First-principles data

## LuZr₃N₄ in No. 221
r²SCAN results
E_form: -1.97 eV per atom

## NbReO₆ in No. 4
r2SCAN+rVV10 results
E_form: -2.13 eV per atom

## Zn3Si7P6 in I-43m
r²SCAN results
E_form: 0.26 eV per atom

## LiPt₂ in No. 164
r2SCAN+D4 results
E_form: -0.38 eV per atom